DFT results

1. hexagonal CaSn₃O₄ in P6̄2c: MACE-MPA-0 (machine-learned potential) frequency of the lowest Γ-point optical mode (negative values denote imaginary frequencies) -200.2 cm⁻¹
2. orthorhombic CoCuAg₈ in Cmmm, lattice parameters set to CoCuPt₈ values: r²SCAN frequency of the lowest Γ-point optical mode (negative values denote imaginary frequencies) 85.10 cm⁻¹
3. SrZnO2 in R-3m, at 3 GPa: HSE frequency of the lowest Γ-point optical mode (negative values denote imaginary frequencies) 116.6 cm⁻¹
4. monoclinic BeCd₃Te₃S in Cm: r²SCAN frequency of the lowest Γ-point optical mode (negative values denote imaginary frequencies) 45.66 cm⁻¹, average high-frequency dielectric constant 7.111, orientationally averaged refractive index in the long-wavelength limit 2.667